With r2SCAN, we obtain for monoclinic Ba₂LaZrO₆ [C2/m, #12] an a-axis length of 10.67 Å, a length of lattice vector b of 6.164 Å and a unit-cell parameter c of 6.240 Å.